compound & symmetry & system & functional & remark & computed electronic band gap [eV] \\
\hline
MgCdScN & P2/m & - & HISS & - & 0.00 \\
MgZn$_2$Te$_3$ & P$\bar{3}$m1 & - & HSEsol & - & 0.00 \\
BaSnF6 & Fm-3m & -0.8% biaxial strain in the (111) plane & GW (G₀W₀@r²SCAN) & - & 10.46 \\
Fe2Pt & P-3m1 & at 20 GPa & vdW-DF-C09 & - & 0.00 \\
Ru$_3$Al$_5$ & C2/m & using the Ni$_3$Al$_5$ cell parameters & optPBE-vdW & - & 0.00 \\
Pb$_3$Sn$_2$Se$_2$Te$_3$ & C2/m & - & DFT (LDA) & - & 0.00 \\
Sc2GeTe & P63/mmc & - & DFT-HSE06 & - & 0.00 \\
VRu$_3$ & Pm$\bar{3}$m & - & TPSS & - & 0.00 \\
Cu$_3$ZnAl$_2$ & Imma & - & WC & - & 0.00 \\
FeCoPt & P6$_3$/mmc & - & DFT-r2SCAN & - & 0.00 \\
Nb$_3$C$_2$ & P4/mbm & - & OFR2 & - & 0.00 \\
RbReO$_4$ & I4$_1$/a & ε$_{biax}$ = +3% in the (100) plane, all other strains zero & GW (G₀W₀@PBE) & - & 7.34 \\
ScMn$_2$Zn$_4$ & I4/mmm & - & HISS & not the ground state & 0.00 \\
Ta$_2$Nb$_3$Ti$_2$ & R$\bar{3}$m & - & HISS & - & 0.00 \\
α-Zn$_2$V$_2$O$_7$ & - & - & SOGGA & - & 2.44 \\
C$_6$Br$_4$F$_8$N$_2$O$_6$ & P$\bar{1}$ & - & PBE0-1/3+SOC & - & 5.93 \\
MoSn$_3$Te$_8$ & P3m1 & - & mTASK & - & 0.00 \\
CuCo$_2$Al$_3$ & I4/mmm & applied [100]–[001] shear of +6.75% & HISS & - & 0.00 \\
wurtzite GeC & P6$_3$mc & - & HSE06@PBE & - & 3.23 \\
Zr$_3$W$_3$C$_5$ & Cm & ε$_{biax}$ = +2% in the (001) plane, all other strains zero & vdW-DF-cx & - & 0.00 \\
FePtNi$_3$ & Imm2 & using the FeCoNi$_3$ cell parameters & HSE03 & - & 0.00 \\
Mn$_4$Cu$_3$Al & Immm & at p = 3 GPa & DFT-PBEsol & - & 0.00 \\
Cs4MgCdSn2 & Cm & - & DFT-HSE06 & - & 0.72 \\
AlB$_5$N$_6$ & P3m1 & ε$_{biax}$ = -2.4% in the (10$\bar{1}$0) plane & vdW-DF-cx & - & 3.28 \\